Computed values

Calculations on Na on Cu's site next to Zn on Cu's site in Cu2O (space group Pn-3m) (charge +1, atom: Na with 2 O at 2.11 to 2.12 Å, part of the defect) with HSE06 ΔSCF on r2SCAN geometries (remark: such values missed their lab check, which had only other elements) yield a ΔEB(Na 1s) relative to Na_Cu (q = 0) of 0.60 eV.